NiSi (space group Pmmn), (100) slab, slab thickness = 8.8 Å by optB88-vdW (remark: doubtful: it includes the strain energy of another functional's geometry) => surface energy γ 1.60 J/m²
GeSiCSn (space group R3m), (11-20) slab, slab thickness = 5.7 Å by PBEsol (remark: doubtful: it includes the strain energy of another functional's geometry) => surface energy γ 1.26 J/m²
LaNiSi (space group I41md), (110) slab, slab thickness = 4.4 Å by r2SCAN => surface energy γ 1.19 J/m²
NiSbS (space group P213), (001) surface, 11.7 Å film by PBEsol => surface energy γ 0.63 J/m²
FeCoNi (space group I4mm), (100) surface, 6.1 Å film by MACE-MPA-0 (machine-learned potential) => surface energy γ 2.46 J/m²
cubic BAs, (110) slab, slab thickness = 8.5 Å by SevenNet-l3i5 (machine-learned potential) => surface energy γ 1.03 J/m²
fcc Th, (110) slab, slab thickness = 7.0 Å by r2SCAN => surface energy γ 1.30 J/m²
PtNiGe (space group Pmmn), (100) slab, slab thickness = 9.8 Å by PBEsol => surface energy γ 1.37 J/m²
stishovite (SiO2) (space group P42/mnm), (001) slab, slab thickness = 12.1 Å by LDA (remark: doubtful: it includes the strain energy of another functional's geometry) => surface energy γ 3.16 J/m² [experimental value: SiO2 (amorphous): mean surface energy 0.259 J/m² (296 K, surface enthalpy, dried precipitated silica gel, heat of solution calorimetry)]
ZnO (space group P42/mnm), (100) slab, slab thickness = 5.5 Å by r2SCAN => surface energy γ 0.70 J/m²
chalcopyrite-type ZnGeP2, (110) slab, slab thickness = 5.8 Å by PBEsol (remark: doubtful: it includes the strain energy of another functional's geometry) => surface energy γ 0.89 J/m²
Ta2Nb2CN3 (space group C2/m), (010) slab, slab thickness = 4.5 Å by MACE-MPA-0 (machine-learned potential) => surface energy γ 2.38 J/m²
GaAlNP (space group P3m1), (11-20) slab, slab thickness = 7.0 Å by PBE (remark: doubtful: it includes the strain energy of another functional's geometry) => surface energy γ 0.38 J/m²
scheelite-type PbWO4 (space group I41/a), (001) slab, slab thickness = 14.9 Å by PBE => surface energy γ 0.29 J/m²
Be2YNbSi2 (space group P-3m1), (11-20) surface, 7.5 Å film by r2SCAN => surface energy γ 1.71 J/m²
Li2Sn5 (space group P4/mbm), (100) slab, slab thickness = 15.3 Å by PBE => surface energy γ 0.52 J/m²